At the r2SCAN+rVV10 with HSE06 band edges level, Pnma NdGaO3(001) on Fm-3m Ba2MgWO6(110) (remark: 4f levels left out) shows a band offset VBM(NdGaO3) − VBM(Ba2MgWO6) of 0.269 eV and a band offset CBM(NdGaO3) − CBM(Ba2MgWO6) of 1.65 eV.
At the HSE06+SOC level, the InxGa1−xAs (x = 0.125)/Al0.0625Ga0.9375As0.4375P0.5625 heterojunction grown on GaAs(001) shows a band offset CBM(Al0.0625Ga0.9375As0.4375P0.5625) − CBM(In0.125Ga0.875As) of 0.383 eV, a band offset VBM(In0.125Ga0.875As) − VBM(Al0.0625Ga0.9375As0.4375P0.5625) of 0.255 eV, a calculated band gap of In0.125Ga0.875As of 1.09 eV and a calculated band gap of Al0.0625Ga0.9375As0.4375P0.5625 of 1.73 eV.
At the r2SCAN meta-GGA level, Ti-doped Ni at 600 K shows a free energy change per solute atom on segregation from the bulk to grain boundaries of -0.404 eV, a segregation energy at the most favourable site of -0.504 eV and a volume increase per atom of solute in solid solution of 3.92 Å^3.
At the r2SCAN+rVV10 level, the W(110)/tetragonal zirconia-type ZrO2(101) interface shows an interfacial distance of 1.52 Å.
At the r2SCAN+rVV10 with HSE06 band edges level, the H-phase Ti2AlN(0001)/cubic Y2O3(110) interface (remark: this method failed a lab check: a barrier's change between two metals on one substrate) shows an n-type Schottky barrier height of 1.17 eV and a p-type Schottky barrier height of 4.51 eV.
According to r2SCAN+rVV10, orthorhombic ScSi(010) on top of cubic MgAu(110) has a separation work of 1.68 J/m², a minimum atom–atom distance between film and substrate of 2.51 Å and a work function of ScSi minus that of MgAu of -1.43 eV.
According to r2SCAN+rVV10 with HSE06 band edges, orthorhombic Al4CO4(110) with a tetragonal CuGaS2(103) overlayer has a band offset VBM(CuGaS2) − VBM(Al4CO4) of 1.51 eV and a band offset CBM(CuGaS2) − CBM(Al4CO4) of -1.52 eV.
According to r2SCAN+rVV10, face-centered cubic Au(110) on top of tetragonal Cu2ZnSiTe4(110), coincidence cell 3 has a minimum atom–atom distance between film and substrate of 2.59 Å and an interface dipole of -0.175 eV.
According to r2SCAN+rVV10, hexagonal NiSb(0001) on top of hexagonal TlInS2(0001) (remark: this method failed a lab check: work of separation) has a separation work of 1.08 J/m².
According to r2SCAN+rVV10, B1 NdSb(100) on top of cubic YSb(100) has a separation work of 1.44 J/m², a minimum atom–atom distance between film and substrate of 3.14 Å and a work function of NdSb minus that of YSb of -0.115 eV.
According to r2SCAN+rVV10, rhombohedral CuAlO2(01-12) on top of cubic GaAs(110) has a separation work of 0.446 J/m², a minimum atom–atom distance between film and substrate of 2.10 Å and an interface dipole of -0.319 eV.
According to r2SCAN+rVV10, face-centered cubic Au(111) on top of orthorhombic SrH2(100) (remark: this method failed a lab check: work of separation) has a separation work of 1.33 J/m².
According to r2SCAN+rVV10, hexagonal Zr(10-11) on top of orthorhombic ZrPtGe(001) has a separation work of 4.26 J/m², a minimum atom–atom distance between film and substrate of 2.58 Å and a work function of Zr minus that of ZrPtGe of -1.01 eV.
At the r2SCAN meta-GGA level, Sc deposited on Ga2AsSb(001) shows an interface energy E_int of -3.53 J/m².
According to r2SCAN+rVV10, P-6m2 TaN(10-10) on P-6m2 NbN(10-10) has a minimum atom–atom distance between film and substrate of 2.22 Å and a work function of TaN minus that of NbN of -0.191 eV.
At the r2SCAN+rVV10 with HSE06 band edges level, the hexagonal MoP(10-10)/zircon-type ThSiO4(110) interface (remark: this method failed a lab check: a barrier's change between two metals on one substrate) shows an n-type Schottky barrier height of 2.16 eV and a p-type Schottky barrier height of 4.64 eV.
At the r2SCAN+rVV10 level, cubic CoSi2(111) on top of body-centered cubic W(111) shows a separation work of 4.17 J/m², a minimum atom–atom distance between film and substrate of 2.33 Å and a work function of CoSi2 minus that of W of 0.879 eV.
At the HSE06+SOC level, the Ge/AlAs1−xPx (x = 0.375) heterojunction grown on Ge(110) (remark: this method failed a lab check: barrier for electrons) shows a band offset CBM(AlAs0.625P0.375) − CBM(Ge) of -0.114 eV.
According to r2SCAN+rVV10, R-3m MoB2(10-11) on P42/mnm IrO2(100) has a separation work of 4.45 J/m², a minimum atom–atom distance between film and substrate of 1.45 Å and a work function of MoB2 minus that of IrO2 of -1.78 eV.
At the r2SCAN+rVV10 level, cubic Ca3SnO(110) on top of cubic BeS(110) shows a separation work of 0.564 J/m², a minimum atom–atom distance between film and substrate of 2.86 Å and an interface dipole of -1.21 eV.
At the r2SCAN+rVV10 with HSE06 band edges level, P63/mmc MoTe2(0001) on P-3m1 CaZn2P2(0001) shows a band offset VBM(MoTe2) − VBM(CaZn2P2) of -0.575 eV and a band offset CBM(MoTe2) − CBM(CaZn2P2) of -0.863 eV.
According to r2SCAN+rVV10, body-centered cubic Li(110) on top of hexagonal PtSn(10-10) has a separation work of 2.07 J/m², a minimum atom–atom distance between film and substrate of 2.59 Å and a work function of Li minus that of PtSn of -1.19 eV.
At the r2SCAN+rVV10 with HSE06 band edges level, the cubic TmAu(111)/orthorhombic GeS(100) interface (remark: this method failed a lab check: a barrier's change between two metals on one substrate; 4f levels left out) shows an n-type Schottky barrier height of 0.785 eV and a p-type Schottky barrier height of 0.904 eV.
According to r2SCAN+rVV10, tetragonal Zr2Ni(211) on top of rhombohedral Bi2Se3(0001) has a minimum atom–atom distance between film and substrate of 2.46 Å and an interface dipole of -1.47 eV.